At the r2SCAN level, a (110) slab of cubic AgPtZrMg [F-43m, #216] (9.3 Å thick) shows a mean distance to the nearest neighbour of 2.682 Å, a distance between the film's outermost nuclei of 8.227 Å and a shortest distance between two atoms of 2.566 Å. At the PET-OMat-S (machine-learned potential) level, a (11-20) slab of Nb2SC MAX phase (4.9 Å thick) shows a surface energy of 1.81 J/m². At the HSE06 level, a neutral Hf-on-Fe antisite in Hf2Mn3Fe [R-3m] (24-atom cell, from the pure elements) (remark: doubtful: it includes the strain energy of another functional's geometry) shows a formation energy of 2.23 eV. At the HISS level, a Sr-for-La substitution (SrLa) in beta-YbLaS3 (site fraction 1/6) shows a density of states within about 0.4 eV of the Fermi level of 0.555 states/eV per atom.